First-principles data

Crystal  Space group  Case  Method  Remark  E<sub>form</sub> [eV]
Sr<sub>2</sub>Cu<sub>4</sub>SnGe<sub>3</sub>  P-4m2, tetragonal  neutral vacancy on the strontium sublattice, 30-site supercell, all Δμ = 0 relative to the elemental phases  DFT-PBEsol  -  3.7
La<sub>2</sub>Ag<sub>3</sub>CuSn<sub>4</sub>  P-4m2, tetragonal  neutral vacancy on the tin sublattice (site 1 of 3), 30-site supercell, all Δμ = 0 relative to the elemental phases  DFT-PBEsol  doubtful  1.3